Calculated properties

We ran DFT (r2SCAN) on a Cu–vacancy defect pair (Cu_Zn–V_O) in wurtzite zinc monoxide (P6_3mc) (total magnetization (μB): 1 for q = 0, 0 for q = -1) (remark: one charge is never the lowest (negative U); this method missed its lab check) and found that its E(0/-) - E_VBM is 0.81 eV and its E_CBM - E(0/-) is 0.45 eV.

We ran PBEsol on r2SCAN geometries on vacancy-mediated Nb diffusion in vanadium(III) nitride (VN) (P-6m2) (at a V lattice site with a paired V vacancy, rich limits bounded by the pure elements or by spontaneously forming vacancies, no competing compounds included) (remark: the same calculation in r2SCAN missed its lab check; diffusion in real samples may be far faster) and found that its activation energy of diffusion with equilibrium vacancies, V-rich is 7.20 eV and its activation energy of diffusion with equilibrium vacancies, N-rich is 4.45 eV.

When a Hf–vacancy defect pair (Hf_Al–V_N) in wurtzite aluminium nitride (total magnetization (μB): 1 for q = +1, 2 for q = 0) is calculated with DFT (r2SCAN) (remark: from an extrapolated curve; such barriers missed their lab check, and real ones can be far lower), the hole capture barrier Eb (classical, CCD, initial charge state q = 0) is 1.85 eV.

We ran hybrid DFT (HSE06) on substitutional Ge on the Y site (Ge_Y) in bixbyite yttrium(III) oxide (charge 0, spin 1/2, on the Y site with 6 O at a mean 2.28 Å, about C3 symmetry, nucleus: O with 1 Ge at 1.89 Å and 3 Y at 2.35 to 2.46 Å, 1.89 Å from the atom with the most spin, mean of 3 alike) (remark: this charge is never the stable one) and found that its p contribution to the site's PAW-sphere spin magnetisation is 0.066 electrons.

We ran DD-PBE0 on HSE06 geometries on a Zn–Zr defect pair (Zn_Al–Zr_Al) in sapphire (aluminium oxide) (charge -1, spin 1/2, about C1 symmetry, nucleus: Al with 6 O at 1.85 to 2.01 Å, 3.52 Å from the atom with the most spin) (remark: the isotropic part lacks core polarization) and found that its ²⁷Al isotropic hyperfine coupling constant is 22.2 MHz and its ²⁷Al anisotropic hyperfine constant b (A∥ = a + 2b) is 1.31 MHz.

We ran LAK on r2SCAN geometries on 4H-SiC (space group P6₃mc) with 1.56% of the C atoms replaced by O (7.6×10²⁰ cm⁻³) (ordered neutral k-site dopants, 4 Si neighbors, undoped-host lattice (r2SCAN), site sym. m, w/o SOC) (remark: not checked against measurements; another form is close in energy, and other methods may prefer it) and found that its conduction band velocity renormalization v/v_undoped at the nominal Fermi level for one electron per dopant (corrected for Brillouin-zone folding) is 0.99, its conduction-band spectral weight after unfolding, at the energy one electron per impurity atom would reach is 73 %, its O character of the conduction band at the Fermi level corresponding to one electron per dopant is 0.5 % and its projection of the pristine host conduction band onto the atom the dopant replaces, at the Fermi energy assuming one electron per dopant is 0.7 %.

When an O atom (bonded to 2 In and 2 Zn; to 3 In and 2 Zn without the defect; 2.60 Å from the defect) at an O vacancy (charge 0; the missing O was bonded to 1 In, 1 Ga and 1 Zn; nearest metals Zn at 1.6 Å, Ga at 1.6 Å, In at 2.2 Å, Ga at 3.2 Å and Ga at 3.7 Å) in In-Ga-Zn oxide (amorphous, 3:2:1 metal atomic ratio) is calculated with HSE06 on r2SCAN geometries (remark: such values missed their lab check; a learned potential made the glass), the nuclear quadrupole coupling constant C_Q of ¹⁷O is 1.72 MHz.

When CH2CHNCCH2* → CH2CNCCH2* + H* on Co/Si-terminated CoSi2(110) is calculated with harmonic transition-state theory on r2SCAN+rVV10//rev-vdW-DF2 (remark: the same calculation in rev-vdW-DF2 missed its lab check on barriers; the surface itself rearranges), the log10(kf/s⁻¹) at 200 °C is 6.6, the log10(kf/s⁻¹) at 300 °C is 7.9 and the log10(kf/s⁻¹) at 400 °C is 8.8.

When a single Co adatom at a close-packed step of Pd(100) is calculated with DFT (PBEsol) (remark: the same calculation in r2SCAN+rVV10 missed its lab check on metal adatoms), the Ead at the lower side of the step edge (isolated-atom reference, negative = stable) is -5.116 eV.

When Al(N(CH3)2)Cl2(ad) dissociation to Al(N(CH3)2)Cl(ad) + Cl(ad) over Ni2Al3(10-11) (Al termination) is calculated with RPBE//rev-vdW-DF2 (remark: this method puts whole depositions too far uphill), the reaction energy for separately adsorbed reactants and products is -0.05 eV.

We ran r2SCAN with HSE06 band edges on an interstitial Ni atom (Ni_i) in ordered ZnSe0.25S0.75 (P-43m) (ordered alloy) (remark: a lower state may be missing; less sure for a partly filled d or f shell; the host's gap may be too narrow) and found that its E(2+/+) - E_VBM is 0.53 eV, its E_CBM - E(2+/+) is 2.51 eV, its E(+/0) - E_VBM is 1.54 eV and its E_CBM - E(+/0) is 1.50 eV.

We ran r2SCAN molecular dynamics on one impact of a neutral 50 eV Ar atom on hydroxylated monoclinic HfO2(001), with 7.6 bridging OH per nm², after adding 7.6 HF per nm² (incident along the normal, aimed at a point 0.1 Å from the highest Hf atom, on a line that passes 0.70 Å from F at the top and 1.99 Å from H at the top, slab at 0 K, depths below the host's highest atom, negative above it) (remark: one trajectory, not a mean) and found that its distance between the projectile and the closest atom at time 26.4 fs is 1.86 Å, its distance between the projectile and the closest atom at time 41.7 fs is 2.16 Å, its distance between the projectile and the closest atom at time 66.4 fs is 2.28 Å, its distance between the projectile and the closest atom at time 91 fs is 2.35 Å, its distance between the projectile and the closest atom at time 112.7 fs is 3.26 Å and its distance between the projectile and the closest atom at time 134.3 fs is 3.15 Å.

We ran HSE06 on r2SCAN geometries on a Ga atom (bonded to 5 O; 3.96 Å from the defect) at an O vacancy (charge 0; the missing O was bonded to 4 Zn; nearest metals Zn at 1.8 Å, Zn at 1.8 Å, Zn at 1.9 Å, Zn at 3.0 Å and Ga at 3.3 Å) in amorphous Ga-Zn oxide (Ga:Zn = 1:1) (remark: such values missed their lab check; a learned potential made the glass) and found that its C_Q (e²qQ/h) of ⁷¹Ga is 25.6 MHz.

We ran RPBE on r2SCAN geometries on interstitial Cd (Cd_i) diffusion in niobium subnitride (Nb2N) (P-31m) (remark: not checked against measurements) and found that its migration energy in the (001) plane is 1.48 eV, its Em (3D), upper bound is 2.83 eV and its highest saddle-point energy along the Cd diffusion path relative to bulk Cd is 8.84 eV.

We ran DFT (PBEsol) on polar orthorhombic (Pca21) HfO2 with Mg on 6.25% of the cation sites and Mo on 6.25% of the cation sites (zero stress, single Hf28Mg2Mo2O64 SQS, lowest-energy unconstrained switching path found, 32 f.u. reversed) (remark: not checked against measurements; the saddle is unconfirmed) and found that its activation barrier for ferroelectric switching is 38.8 meV per formula unit.

When the band of the rock of CH3 bonded to Si (mixed with the antisymmetric Si-C stretch of CH3 bonded to Si; the lower in wavenumber of 2 such; 2 modes per cell) at the reacting site after the step SiMe3(NMe2) → SiMe3* + NMe2* on bare monoclinic ZrO2(-111) (1.3 nm² cell) is calculated with r2SCAN+rVV10 (remark: such values missed their lab check in r2SCAN+rVV10; the product may have lower forms), the harmonic wavenumber of the lowest mode in the band is 750 cm^-1 and the upper end of the band's harmonic frequency range is 756 cm^-1.